Q: What does HSE06 give for LiAlTe2 (I-42d)?
A: The mean atomic volume is 30.0 Å3/atom.

Q: What does r²SCAN give for the (0001) surface of LaPt2B (P6222)?
A: The surface energy per unit area is 1.33 J m⁻².

Task: estimate the r²SCAN result for MnCu5 (C2/m, #12).
Answer: modulus of elasticity in shear 56 GPa and tensile modulus 149 GPa

Q: What does r²SCAN give for CuFeIrS4 (Imma, #74)?
A: The magnetic moment per atom is 0.00 Bohr magnetons per atom.